Computed values

Q: What does PBEsol on r2SCAN geometries give for solute Os atoms in tungsten monocarbide (WC) (space group P-6m2) (rich limits set by the pure elements or spontaneous vacancies, ignoring other compounds) (remark: the same calculation in r2SCAN missed its lab check; this route is in doubt)?
A: The equilibrium activation energy for diffusion by the C vacancy mechanism, relative to its most stable site (W-rich limit) is 11.64 eV and the equilibrium activation energy Q for diffusion via C vacancies in the C-rich limit, measured from its lowest-energy site is 13.11 eV.